SG4 predicts that magnesium zinc nitride (Mg$_{6}$Zn$_{2}$N) (P4/mmm, No. 123) has an electronic density of states near the Fermi level (within about 0.2 eV) of 0.285 states/eV per atom.

PBEsol gives yttrium tantalum arsenide (YTaAs) (I4/mmm, No. 139) ((001)-plane biaxial strain: +0.75%) an electronic density of states near the Fermi level (within about 0.2 eV) of 0.629 states/eV per atom, a strain energy of 1.883 meV/atom and an average in-plane stress (tensile positive) of 2.017 GPa.

r2SCAN+SOC gives MoLaNAs (P4/nmm, No. 129) an electronic density of states near the Fermi level (within about 0.2 eV) of 0.582 states/eV per atom.

MVS gives Pd2Si3 (P63/mmc) (+2.4% uniaxial strain along [0001]) an electronic density of states near the Fermi level (within about 0.2 eV) of 0.248 states/eV per atom.

HSE06 predicts that hafnium gallium nitride (Hf$_{2}$GaN) (P6$_{3}$/mmc, No. 194) (+1% strain applied along the [1$\bar{1}$00] axis) has an electronic density of states near the Fermi level (within about 0.2 eV) of 0.264 states/eV per atom, a strain energy of 1.238 meV/atom and a uniaxial tensile stress (negative in compression) of 2.595 GPa.

LDA predicts that AgCuAl4 (R-3m) has an electronic density of states near the Fermi level (within about 0.2 eV) of 0.281 states/eV per atom.

r2SCAN gives magnesium gallium oxide (Mg$_{3}$GaO) (Pm$\bar{3}$m, No. 221) an electronic density of states near the Fermi level (within about 0.2 eV) of 0.262 states/eV per atom, a directionally averaged bare plasma frequency of 6.012 eV and a direction-averaged ρλ of 12.68 10⁻¹⁶ Ω m².

r2SCAN predicts that the Cu-Ni-Sn compound Cu$_{3}$Ni$_{3}$Sn$_{2}$ (Fmmm, No. 69) has an electronic density of states near the Fermi level (within about 0.2 eV) of 0.539 states/eV per atom.

r2SCAN+SOC predicts that Al$_{4}$N$_{3}$As (Pmm2, No. 25) has an electronic density of states near the Fermi level (within about 0.2 eV) of 0.096 states/eV per atom.

PBEsol predicts that ordered Ta$_{0.5}$Nb$_{0.5}$Mo (Pm, No. 6) has an electronic density of states near the Fermi level (within about 0.2 eV) of 0.638 states/eV per atom, an average v$_{F}$ of 6.226 10⁵ m/s, a Hill shear modulus of 84.79 GPa, an isotropic Young's modulus in the Voigt–Reuss–Hill (VRH) scheme of 227.2 GPa, a directionally averaged bare plasma frequency of 7.616 eV and a direction-averaged ρλ of 7.032 10⁻¹⁶ Ω m².

r2SCAN gives AgIn4 (C2/m) an electronic density of states near the Fermi level (within about 0.2 eV) of 0.389 states/eV per atom, a directionally averaged bare plasma frequency of 9.067 eV and a direction-averaged ρλ of 8.615 10⁻¹⁶ Ω m².

PBEsol+SOC gives dysprosium iridium silicide (DyIrSi$_{3}$) (I4mm, No. 107) (-2% strain applied along the [100] axis) an electronic density of states near the Fermi level (within about 0.2 eV) of 1.536 states/eV per atom, a highest spin moment of any atom of 4.501 μ_B and a maximum absolute m$_{orb}$ over all atomic sites of 2.803 μ_B. When unstrained DyIrSi3 (I4mm) is measured, the ordered moment is 8.7 μB (for Dy, average moment, incommensurate modulated structure, 161Dy Mossbauer).

r2SCAN gives LaAgSb (P-6m2) an electronic density of states near the Fermi level (within about 0.2 eV) of 0.755 states/eV per atom, an average v$_{F}$ of 3.346 10⁵ m/s, a directionally averaged bare plasma frequency of 3.162 eV, an ω$_{p}$ (basal plane) of 3.249 eV, a c-axis unscreened plasma energy of 2.980 eV and a direction-averaged ρλ of 18.66 10⁻¹⁶ Ω m².

LAK gives the Ta-W-Ru compound TaW$_{4}$Ru (P$\bar{3}$m1, No. 164) an electronic density of states near the Fermi level (within about 0.2 eV) of 0.676 states/eV per atom.

HSE06 predicts that the Mg-Mo-Pt compound Mg$_{2}$MoPt$_{3}$ (P4/mmm, No. 123) has an electronic density of states near the Fermi level (within about 0.2 eV) of 0.316 states/eV per atom.

AM05 predicts that ZrRuFePb (F-43m) has an electronic density of states near the Fermi level (within about 0.2 eV) of 0.260 states/eV per atom and an average v$_{F}$ of 2.213 10⁵ m/s.